First-principles data

We ran vdW-DF2 on Au₅Cr₃ (Cmmm) (remark: not the ground state) and found that its net magnetization is 1.49 μB/atom.

We ran DFT (r2SCAN) on B2 TiCu and found that its net magnetization is 0.47 μB/atom.

We ran HSEsol on Au₃Li₂Er (P4/mmm) (remark: not the ground state; doubtful: the run may have ended in a false, metastable or unconverged electronic or spin state) and found that its net magnetization is 0.39 μB/atom.

When PdFe₅Pt₂ (Imm2) is calculated with optPBE-vdW, the net magnetization is 1.79 μB/atom.

When AgUP₂ (I4/mmm) is calculated with DFT (r2SCAN), the net magnetization is 0.50 μB/atom.

When gaspéite (NiCO₃) (+1% strain applied along the [11̄00] axis) is calculated with DFT (PBEsol) (remark: not the ground state), the net magnetization is 0.40 μB/atom.

When Hf2TiVO8 (Pmm2) (+0.8% uniaxial strain along [010]) is calculated with DFT (r2SCAN), the net magnetization is 0.08 μB/atom.

When OsHBr₂Cl₄ (C2/m) (biaxial ε∥ = -3%, (100) plane) is calculated with HSE06+D3, the net magnetization is 0.38 μB/atom.